In in place of one Ru atom 2.1 Å below the Ru(0001) surface; RPBE on rescaled rev-vdW-DF2 geometries (remark: the same calculation in rev-vdW-DF2 missed its lab check on pure metals); E$_{form}$(In_Ru) with respect to InH$_{3}$(g) − 3/2 H$_{2}$(g) and solid Ru -0.51 eV; E$_{segr}$ from a like site at 4.2 Å depth to this site (negative if exothermic) 0.09 eV
surface step CH$_{3}$N(CH$_{2}$)NH$_{2}$* + O* → CH$_{3}$N(CH)NH$_{2}$* + OH* on the (110) face of tungsten; harmonic transition-state theory on RPBE//rev-vdW-DF2; log10 of the site-normalized forward rate constant in s⁻¹ at unit coverages, 200 °C -0.4; log10 of the site-normalized forward rate constant in s⁻¹ at unit coverages, 300 °C 1.9; log10 of the site-normalized forward rate constant in s⁻¹ at unit coverages, 400 °C 3.6; log10 of the reverse rate constant in s⁻¹ at 300 °C, per site at unit coverages 6.7